Calculated properties

With DFT (r2SCAN), we obtain for a (11-20)-oriented surface of ordered Sc0.5In0.5N (space group P3m1) (slab thickness = 5.3 Å) an electron affinity of 3.34 eV.

Calculations on the (001) surface of SnGeO4 (space group P-421m) (18.3 Å film) with hybrid DFT (HSE06) yield an electron affinity of 5.31 eV.

Calculations on a (11-20)-oriented surface of GaInO3 (space group R3c) (slab thickness = 10.5 Å) with HSE06@PBE yield an electron affinity of 5.32 eV.

Calculations on a (010)-oriented surface of ordered In0.25Ga0.75As (space group Cm) (slab thickness = 10.2 Å) with DFT (PBEsol) yield an electron affinity of 4.00 eV.

Calculations on the (11-20) surface of HgZnSeTe (space group R3m) (8.6 Å film) with HSEsol yield an electron affinity of 4.24 eV.

With HSE06@PBE, we obtain for a (11-20)-oriented surface of HfCaO2F2 (space group R3m) (slab thickness = 5.5 Å) an electron affinity of 2.24 eV.

Calculations on a (001)-oriented surface of aragonite-type SrCO3 (slab thickness = 17.0 Å) with DFT (PBE) (remark: doubtful) yield an electron affinity of 0.96 eV.

Calculations on a (010)-oriented surface of alpha-SnS (slab thickness = 6.0 Å) with DFT (PBEsol) yield an electron affinity of 4.35 eV. Experiment gives SnS (Pnma) an electron affinity of 3.65 eV (single crystal, 300 K, XPS and IPES).

Calculations on a (11-20)-oriented surface of ordered Sn0.25Si0.25Ge0.5 (space group R3m) (H-terminated 4.1 Å slab) with DFT (PBEsol) yield an electron affinity of 3.12 eV.

Calculations on a (100)-oriented surface of GaTlSeTe (space group P4/mbm) (slab thickness = 4.2 Å) with HSE06@PBE yield an electron affinity of 4.31 eV.

Calculations on a (010)-oriented surface of SiO2 (space group Cc) (slab thickness = 13.2 Å) with BLYP+D3(BJ) yield an electron affinity of 4.71 eV. Measurements on SiO2 (amorphous) find an electron affinity of 0.9 eV (300 K, approximate).

With LAK, we obtain for an ultrathin sheet of PtS2 (space group P-3m1) (2 ML) an electron affinity of 4.72 eV.

Calculations on the (11-20) surface of Cd4S3Te (space group R-3m) (3.9 Å film) with DFT (r2SCAN) yield an electron affinity of 4.03 eV.

Calculations on an ultrathin sheet of ordered BiSbSe0.5Te2.5 (space group Pm) (3 ML) with DFT-LDA yield an electron affinity of 4.80 eV.

With vdW-DF, we obtain for a (110)-oriented surface of 3C-SiC (H-terminated 4.6 Å slab) an electron affinity of 2.45 eV.

With HSE06@PBE, we obtain for an ultrathin sheet of Bi3SbTe6 (space group Cm) (2 ML) an electron affinity of 4.24 eV.

Calculations on a (11-20)-oriented surface of In3PAsSb (space group P3m1) (slab thickness = 6.5 Å) with MS2 yield an electron affinity of 4.60 eV.

Calculations on a (001)-oriented surface of SnGe2O6 (space group C2/c) (slab thickness = 10.6 Å) with DFT (PBEsol) yield an electron affinity of 6.04 eV.

With DFT (r2SCAN), we obtain for a (010)-oriented surface of ordered Ga0.5Al0.5As (space group Cm) (slab thickness = 10.0 Å) an electron affinity of 3.81 eV.

With DFT (PBE), we obtain for a (001)-oriented surface of SnHfO4 (space group P21/m) (slab thickness = 13.6 Å) an electron affinity of 4.55 eV.

With BLYP, we obtain for a (010)-oriented surface of wolframite TaInO4 (space group P2/c) (slab thickness = 11.6 Å) an electron affinity of 3.58 eV.

With DFT-LDA, we obtain for a (001)-oriented surface of ordered Zr0.5Ti0.5O2 (space group I41/a) (slab thickness = 5.2 Å) an electron affinity of 4.30 eV.

Calculations on a (001) thin film of InCl (thickness ≈ 9 Å, Ag substituted for the outermost In) with hybrid DFT (HSE06) yield an electron affinity of 3.53 eV.

Calculations on an ultrathin sheet of MoSSe (space group P-3m1) (2 ML) with PBE+D3(BJ) yield an electron affinity of 3.69 eV.

Calculations on an ultrathin sheet of Ga6Te3Se2S with DFT (r2SCAN) (remark: doubtful) yield an electron affinity of 4.11 eV.

With PBE+D3(BJ), we obtain for an ultrathin sheet of AgP2BiSe6 (space group R-3) (1 layer thick) (remark: doubtful) an electron affinity of 4.16 eV.

With HSE06@PBE, we obtain for a (100)-oriented surface of tetragonal ZrO2 (slab thickness = 9.0 Å) an electron affinity of 1.37 eV. In the lab, ZrO2 (phase not stated) shows an electron affinity of 2.4 eV.

With DFT (PBE), we obtain for a (100)-oriented surface of ordered In0.6Al0.4As0.4Sb0.6 (space group Imm2) (slab thickness = 4.4 Å) an electron affinity of 3.89 eV.

With hybrid DFT (HSE06), we obtain for an ultrathin sheet of SnMgI5Br (remark: doubtful) an electron affinity of 5.31 eV.

With PBE+D3(BJ), we obtain for a (0001) thin film of CO2 (with a thickness of about 8 Å) an electron affinity of 3.41 eV.

Calculations on an ultrathin sheet of 4H-PbI2 (2 ML) with HSE06@PBE yield an electron affinity of 3.58 eV.

With DFT (PBE), we obtain for a (001)-oriented surface of SnZnO3 (space group C2/m) (slab thickness = 12.0 Å) an electron affinity of 6.11 eV.